Calculated properties

According to r²SCAN + Boltzmann transport with a constant mean free path, Hf3Ge2 [P4/mbm] (r2SCAN structure) (remark: not checked against measurements) has a transverse orbital magnetoresistance ratio averaged over three axes for field times mean free path of 100 T nm of 0.82 %, a transverse orbital magnetoresistance ratio averaged over three axes for field times mean free path of 1000 T nm of 27 %, an ordinary (orbital) longitudinal magnetoresistance averaged over three axes at a field–mean-free-path product of 100 T nm of 0.32 % and an ordinary (orbital) longitudinal magnetoresistance averaged over three axes at a field–mean-free-path product of 1000 T nm of 6.6 %.

At the HSE06 + Boltzmann transport with a constant mean free path level, Al2Zn2La [#139] (r2SCAN structure) (remark: not checked against measurements) shows a transverse orbital magnetoresistance ratio averaged over three axes for field times mean free path of 100 T nm of 1.5 %, a transverse orbital magnetoresistance ratio averaged over three axes for field times mean free path of 1000 T nm of 42 %, an ordinary (orbital) longitudinal magnetoresistance averaged over three axes at a field–mean-free-path product of 100 T nm of 1.0 % and an ordinary (orbital) longitudinal magnetoresistance averaged over three axes at a field–mean-free-path product of 1000 T nm of 27 %.

At the r²SCAN + SOC + Boltzmann transport with a constant mean free path level, Sn5Ba [#191] (r2SCAN structure) (remark: not checked against measurements) shows a transverse orbital magnetoresistance ratio averaged over three axes for field times mean free path of 100 T nm of 3.7 %, a transverse orbital magnetoresistance ratio averaged over three axes for field times mean free path of 1000 T nm of 82 %, an ordinary (orbital) longitudinal magnetoresistance averaged over three axes at a field–mean-free-path product of 100 T nm of 1.7 % and an ordinary (orbital) longitudinal magnetoresistance averaged over three axes at a field–mean-free-path product of 1000 T nm of 21 %.

According to r²SCAN + Boltzmann transport with a constant mean free path, Zr2Si [#140] (r2SCAN structure) (remark: not checked against measurements) has a transverse orbital magnetoresistance ratio averaged over three axes for field times mean free path of 100 T nm of 2.1 %, a transverse orbital magnetoresistance ratio averaged over three axes for field times mean free path of 1000 T nm of 64 %, an ordinary (orbital) longitudinal magnetoresistance averaged over three axes at a field–mean-free-path product of 100 T nm of 0.82 % and an ordinary (orbital) longitudinal magnetoresistance averaged over three axes at a field–mean-free-path product of 1000 T nm of 13 %.

According to r²SCAN + SOC + Boltzmann transport with a constant mean free path, In2Sr [#194] (r2SCAN structure) (remark: not checked against measurements) has a transverse orbital magnetoresistance ratio averaged over three axes for field times mean free path of 100 T nm of 4.9 %, a transverse orbital magnetoresistance ratio averaged over three axes for field times mean free path of 1000 T nm of 160 %, an ordinary (orbital) longitudinal magnetoresistance averaged over three axes at a field–mean-free-path product of 100 T nm of 1.2 % and an ordinary (orbital) longitudinal magnetoresistance averaged over three axes at a field–mean-free-path product of 1000 T nm of 12 %.

According to r²SCAN + SOC + Boltzmann transport with a constant mean free path, SnTiSb [#70] (r2SCAN structure, axes a < b < c) (remark: not checked against measurements) has a transverse orbital magnetoresistance ratio averaged over three axes for field times mean free path of 100 T nm of 1.8 %, a transverse orbital magnetoresistance ratio averaged over three axes for field times mean free path of 1000 T nm of 48 %, an ordinary (orbital) longitudinal magnetoresistance averaged over three axes at a field–mean-free-path product of 100 T nm of 0.75 % and an ordinary (orbital) longitudinal magnetoresistance averaged over three axes at a field–mean-free-path product of 1000 T nm of 17 %.

At the LAK + Boltzmann transport with a constant mean free path level, AuCu3-type Pt3Lu (r2SCAN structure) (remark: not checked against measurements) shows a transverse orbital magnetoresistance ratio averaged over three axes for field times mean free path of 100 T nm of 0.88 %, a transverse orbital magnetoresistance ratio averaged over three axes for field times mean free path of 1000 T nm of 27 %, an ordinary (orbital) longitudinal magnetoresistance averaged over three axes at a field–mean-free-path product of 100 T nm of 0.67 % and an ordinary (orbital) longitudinal magnetoresistance averaged over three axes at a field–mean-free-path product of 1000 T nm of 28 %.

At the r²SCAN + Boltzmann transport with a constant mean free path level, Al2BaSi2 [#63] (r2SCAN structure, axes a < c < b) (remark: not checked against measurements) shows a transverse orbital magnetoresistance ratio averaged over three axes for field times mean free path of 100 T nm of 3.3 %, a transverse orbital magnetoresistance ratio averaged over three axes for field times mean free path of 1000 T nm of 88 %, an ordinary (orbital) longitudinal magnetoresistance averaged over three axes at a field–mean-free-path product of 100 T nm of 1.3 % and an ordinary (orbital) longitudinal magnetoresistance averaged over three axes at a field–mean-free-path product of 1000 T nm of 13 %.

At the HSE06 + Boltzmann transport with a constant mean free path level, CuBi [Pmma] (r2SCAN structure, axes b < a < c) (remark: not checked against measurements; without dispersion, so weakly bound layers or chains may lie too far apart) shows a transverse orbital magnetoresistance ratio averaged over three axes for field times mean free path of 100 T nm of 4.1 %, a transverse orbital magnetoresistance ratio averaged over three axes for field times mean free path of 1000 T nm of 71 %, an ordinary (orbital) longitudinal magnetoresistance averaged over three axes at a field–mean-free-path product of 100 T nm of 1.9 % and an ordinary (orbital) longitudinal magnetoresistance averaged over three axes at a field–mean-free-path product of 1000 T nm of 23 %.

At the r²SCAN + SOC + Boltzmann transport with a constant mean free path level, CsCl-type GaIr (r2SCAN structure) (remark: not checked against measurements) shows a transverse orbital magnetoresistance ratio averaged over three axes for field times mean free path of 100 T nm of 1.5 %, a transverse orbital magnetoresistance ratio averaged over three axes for field times mean free path of 1000 T nm of 40 %, an ordinary (orbital) longitudinal magnetoresistance averaged over three axes at a field–mean-free-path product of 100 T nm of 0.96 % and an ordinary (orbital) longitudinal magnetoresistance averaged over three axes at a field–mean-free-path product of 1000 T nm of 9.1 %.

According to LAK + Boltzmann transport with a constant mean free path, AlAu2Hf3 [#227] (r2SCAN structure) (remark: not checked against measurements) has a transverse orbital magnetoresistance ratio averaged over three axes for field times mean free path of 100 T nm of 7.3 %, a transverse orbital magnetoresistance ratio averaged over three axes for field times mean free path of 1000 T nm of 150 %, an ordinary (orbital) longitudinal magnetoresistance averaged over three axes at a field–mean-free-path product of 100 T nm of 3.3 % and an ordinary (orbital) longitudinal magnetoresistance averaged over three axes at a field–mean-free-path product of 1000 T nm of 30 %.

At the r²SCAN + SOC + Boltzmann transport with a constant mean free path level, NiLu [#62] (r2SCAN structure, axes b < c < a) (remark: not checked against measurements) shows a transverse orbital magnetoresistance ratio averaged over three axes for field times mean free path of 100 T nm of 1.9 %, a transverse orbital magnetoresistance ratio averaged over three axes for field times mean free path of 1000 T nm of 45 %, an ordinary (orbital) longitudinal magnetoresistance averaged over three axes at a field–mean-free-path product of 100 T nm of 0.57 % and an ordinary (orbital) longitudinal magnetoresistance averaged over three axes at a field–mean-free-path product of 1000 T nm of 12 %.

At the PBEsol + Boltzmann transport with a constant mean free path level, NaSi6 [#63] (r2SCAN structure, axes a < b < c) (remark: not checked against measurements) shows a transverse orbital magnetoresistance ratio averaged over three axes for field times mean free path of 100 T nm of 0.94 %, a transverse orbital magnetoresistance ratio averaged over three axes for field times mean free path of 1000 T nm of 39 %, an ordinary (orbital) longitudinal magnetoresistance averaged over three axes at a field–mean-free-path product of 100 T nm of 0.49 % and an ordinary (orbital) longitudinal magnetoresistance averaged over three axes at a field–mean-free-path product of 1000 T nm of 21 %.

At the r²SCAN + SOC + Boltzmann transport with a constant mean free path level, MgGa [I41/a] (r2SCAN structure) (remark: not checked against measurements) shows a transverse orbital magnetoresistance ratio averaged over three axes for field times mean free path of 100 T nm of 3.4 %, a transverse orbital magnetoresistance ratio averaged over three axes for field times mean free path of 1000 T nm of 63 %, an ordinary (orbital) longitudinal magnetoresistance averaged over three axes at a field–mean-free-path product of 100 T nm of 2.0 % and an ordinary (orbital) longitudinal magnetoresistance averaged over three axes at a field–mean-free-path product of 1000 T nm of 29 %.

At the HSE06 + Boltzmann transport with a constant mean free path level, AlAu2Zr3 [#227] (r2SCAN structure) (remark: not checked against measurements) shows a transverse orbital magnetoresistance ratio averaged over three axes for field times mean free path of 100 T nm of 6.8 %, a transverse orbital magnetoresistance ratio averaged over three axes for field times mean free path of 1000 T nm of 130 %, an ordinary (orbital) longitudinal magnetoresistance averaged over three axes at a field–mean-free-path product of 100 T nm of 4.4 % and an ordinary (orbital) longitudinal magnetoresistance averaged over three axes at a field–mean-free-path product of 1000 T nm of 51 %.

According to r²SCAN + SOC + Boltzmann transport with a constant mean free path, PdMgY [#189] (r2SCAN structure) (remark: not checked against measurements) has a transverse orbital magnetoresistance ratio averaged over three axes for field times mean free path of 100 T nm of 3.6 %, a transverse orbital magnetoresistance ratio averaged over three axes for field times mean free path of 1000 T nm of 64 %, an ordinary (orbital) longitudinal magnetoresistance averaged over three axes at a field–mean-free-path product of 100 T nm of 2.1 % and an ordinary (orbital) longitudinal magnetoresistance averaged over three axes at a field–mean-free-path product of 1000 T nm of 30 %.

At the PBEsol + Boltzmann transport with a constant mean free path level, TiAl2 [I41/amd] (r2SCAN structure) (remark: not checked against measurements) shows a transverse orbital magnetoresistance ratio averaged over three axes for field times mean free path of 100 T nm of 2.2 %, a transverse orbital magnetoresistance ratio averaged over three axes for field times mean free path of 1000 T nm of 54 %, an ordinary (orbital) longitudinal magnetoresistance averaged over three axes at a field–mean-free-path product of 100 T nm of 1.0 % and an ordinary (orbital) longitudinal magnetoresistance averaged over three axes at a field–mean-free-path product of 1000 T nm of 26 %.

At the PBEsol + Boltzmann transport with a constant mean free path level, Ni4HfAs2 [#136] (r2SCAN structure) (remark: not checked against measurements) shows a transverse orbital magnetoresistance ratio averaged over three axes for field times mean free path of 100 T nm of 1.7 %, a transverse orbital magnetoresistance ratio averaged over three axes for field times mean free path of 1000 T nm of 43 %, an ordinary (orbital) longitudinal magnetoresistance averaged over three axes at a field–mean-free-path product of 100 T nm of 0.87 % and an ordinary (orbital) longitudinal magnetoresistance averaged over three axes at a field–mean-free-path product of 1000 T nm of 16 %.

At the r²SCAN + SOC + Boltzmann transport with a constant mean free path level, L12 LuAl3 (r2SCAN structure) (remark: not checked against measurements) shows a transverse orbital magnetoresistance ratio averaged over three axes for field times mean free path of 100 T nm of 0.71 %, a transverse orbital magnetoresistance ratio averaged over three axes for field times mean free path of 1000 T nm of 20 %, an ordinary (orbital) longitudinal magnetoresistance averaged over three axes at a field–mean-free-path product of 100 T nm of 0.39 % and an ordinary (orbital) longitudinal magnetoresistance averaged over three axes at a field–mean-free-path product of 1000 T nm of 13 %.

At the HSE06 + Boltzmann transport with a constant mean free path level, AlTa3C2 [#194] (r2SCAN structure) (remark: not checked against measurements; this method found a gap on its coarse mesh, which may be false) shows a transverse orbital magnetoresistance ratio averaged over three axes for field times mean free path of 100 T nm of 8.6 %, a transverse orbital magnetoresistance ratio averaged over three axes for field times mean free path of 1000 T nm of 290 %, an ordinary (orbital) longitudinal magnetoresistance averaged over three axes at a field–mean-free-path product of 100 T nm of 2.3 % and an ordinary (orbital) longitudinal magnetoresistance averaged over three axes at a field–mean-free-path product of 1000 T nm of 20 %.

At the LAK + Boltzmann transport with a constant mean free path level, Mo6AgTe6 [#12] (r2SCAN structure, axes b < c < a) (remark: not checked against measurements; without dispersion, so weakly bound layers or chains may lie too far apart) shows a transverse orbital magnetoresistance ratio averaged over three axes for field times mean free path of 100 T nm of 0.53 %, a transverse orbital magnetoresistance ratio averaged over three axes for field times mean free path of 1000 T nm of 25 %, an ordinary (orbital) longitudinal magnetoresistance averaged over three axes at a field–mean-free-path product of 100 T nm of 0.30 % and an ordinary (orbital) longitudinal magnetoresistance averaged over three axes at a field–mean-free-path product of 1000 T nm of 12 %.

At the LAK + Boltzmann transport with a constant mean free path level, Y5Ni2Bi [I4/mcm] (r2SCAN structure) (remark: not checked against measurements) shows a transverse orbital magnetoresistance ratio averaged over three axes for field times mean free path of 100 T nm of 5.9 %, a transverse orbital magnetoresistance ratio averaged over three axes for field times mean free path of 1000 T nm of 120 %, an ordinary (orbital) longitudinal magnetoresistance averaged over three axes at a field–mean-free-path product of 100 T nm of 3.3 % and an ordinary (orbital) longitudinal magnetoresistance averaged over three axes at a field–mean-free-path product of 1000 T nm of 35 %.

At the r²SCAN + Boltzmann transport with a constant mean free path level, In2IrLa [#63] (r2SCAN structure, axes a < c < b) (remark: not checked against measurements) shows a transverse orbital magnetoresistance ratio averaged over three axes for field times mean free path of 100 T nm of 1.5 %, a transverse orbital magnetoresistance ratio averaged over three axes for field times mean free path of 1000 T nm of 40 %, an ordinary (orbital) longitudinal magnetoresistance averaged over three axes at a field–mean-free-path product of 100 T nm of 0.57 % and an ordinary (orbital) longitudinal magnetoresistance averaged over three axes at a field–mean-free-path product of 1000 T nm of 16 %.

According to PBEsol + Boltzmann transport with a constant mean free path, Pd3SrO4 [#223] (r2SCAN structure) (remark: not checked against measurements; it has a gap, or nearly one, in some functional, so may be no metal) has a transverse orbital magnetoresistance ratio averaged over three axes for field times mean free path of 100 T nm of 3.6 %, a transverse orbital magnetoresistance ratio averaged over three axes for field times mean free path of 1000 T nm of 140 %, an ordinary (orbital) longitudinal magnetoresistance averaged over three axes at a field–mean-free-path product of 100 T nm of 1.4 % and an ordinary (orbital) longitudinal magnetoresistance averaged over three axes at a field–mean-free-path product of 1000 T nm of 23 %.

At the LAK + Boltzmann transport with a constant mean free path level, CuZrGeAs [#129] (r2SCAN structure) (remark: not checked against measurements) shows a transverse orbital magnetoresistance ratio averaged over three axes for field times mean free path of 100 T nm of 4.0 %, a transverse orbital magnetoresistance ratio averaged over three axes for field times mean free path of 1000 T nm of 130 %, an ordinary (orbital) longitudinal magnetoresistance averaged over three axes at a field–mean-free-path product of 100 T nm of 2.4 % and an ordinary (orbital) longitudinal magnetoresistance averaged over three axes at a field–mean-free-path product of 1000 T nm of 68 %.

At the r²SCAN + SOC + Boltzmann transport with a constant mean free path level, CuZrSi [#62] (r2SCAN structure, axes b < a < c) (remark: not checked against measurements) shows a transverse orbital magnetoresistance ratio averaged over three axes for field times mean free path of 100 T nm of 2.3 %, a transverse orbital magnetoresistance ratio averaged over three axes for field times mean free path of 1000 T nm of 52 %, an ordinary (orbital) longitudinal magnetoresistance averaged over three axes at a field–mean-free-path product of 100 T nm of 0.96 % and an ordinary (orbital) longitudinal magnetoresistance averaged over three axes at a field–mean-free-path product of 1000 T nm of 21 %.

At the r²SCAN + SOC + Boltzmann transport with a constant mean free path level, CsCl-type CdSc (r2SCAN structure) (remark: not checked against measurements) shows a transverse orbital magnetoresistance ratio averaged over three axes for field times mean free path of 100 T nm of 0.87 %, a transverse orbital magnetoresistance ratio averaged over three axes for field times mean free path of 1000 T nm of 21 %, an ordinary (orbital) longitudinal magnetoresistance averaged over three axes at a field–mean-free-path product of 100 T nm of 0.11 % and an ordinary (orbital) longitudinal magnetoresistance averaged over three axes at a field–mean-free-path product of 1000 T nm of 2.9 %.

At the LAK + Boltzmann transport with a constant mean free path level, Co2CuS4 [#227] (r2SCAN structure) (remark: not checked against measurements) shows a transverse orbital magnetoresistance ratio averaged over three axes for field times mean free path of 100 T nm of 0.29 %, a transverse orbital magnetoresistance ratio averaged over three axes for field times mean free path of 1000 T nm of 8.3 %, an ordinary (orbital) longitudinal magnetoresistance averaged over three axes at a field–mean-free-path product of 100 T nm of 0.17 % and an ordinary (orbital) longitudinal magnetoresistance averaged over three axes at a field–mean-free-path product of 1000 T nm of 3.8 %.

According to r²SCAN + SOC + Boltzmann transport with a constant mean free path, HfNiSi [Pnma] (r2SCAN structure, axes b < a < c) (remark: not checked against measurements) has a transverse orbital magnetoresistance ratio averaged over three axes for field times mean free path of 100 T nm of 4.8 %, a transverse orbital magnetoresistance ratio averaged over three axes for field times mean free path of 1000 T nm of 140 %, an ordinary (orbital) longitudinal magnetoresistance averaged over three axes at a field–mean-free-path product of 100 T nm of 1.2 % and an ordinary (orbital) longitudinal magnetoresistance averaged over three axes at a field–mean-free-path product of 1000 T nm of 13 %.

At the PBEsol + Boltzmann transport with a constant mean free path level, NiAs-type NbS [#194] (r2SCAN structure) (remark: not checked against measurements; the lattice has imaginary phonons at 295 K in one or more functionals) shows a transverse orbital magnetoresistance ratio averaged over three axes for field times mean free path of 100 T nm of 1.3 %, a transverse orbital magnetoresistance ratio averaged over three axes for field times mean free path of 1000 T nm of 31 %, an ordinary (orbital) longitudinal magnetoresistance averaged over three axes at a field–mean-free-path product of 100 T nm of 0.52 % and an ordinary (orbital) longitudinal magnetoresistance averaged over three axes at a field–mean-free-path product of 1000 T nm of 13 %.

At the r²SCAN + SOC + Boltzmann transport with a constant mean free path level, TiRhSi [Pnma] (r2SCAN structure, axes b < a < c) (remark: not checked against measurements) shows a transverse orbital magnetoresistance ratio averaged over three axes for field times mean free path of 100 T nm of 1.8 %, a transverse orbital magnetoresistance ratio averaged over three axes for field times mean free path of 1000 T nm of 43 %, an ordinary (orbital) longitudinal magnetoresistance averaged over three axes at a field–mean-free-path product of 100 T nm of 0.63 % and an ordinary (orbital) longitudinal magnetoresistance averaged over three axes at a field–mean-free-path product of 1000 T nm of 14 %.

According to PBEsol + Boltzmann transport with a constant mean free path, L12 TaIr3 [Pm-3m] (r2SCAN structure) (remark: not checked against measurements) has a transverse orbital magnetoresistance ratio averaged over three axes for field times mean free path of 100 T nm of 0.43 %, a transverse orbital magnetoresistance ratio averaged over three axes for field times mean free path of 1000 T nm of 22 %, an ordinary (orbital) longitudinal magnetoresistance averaged over three axes at a field–mean-free-path product of 100 T nm of 0.055 % and an ordinary (orbital) longitudinal magnetoresistance averaged over three axes at a field–mean-free-path product of 1000 T nm of 1.0 %.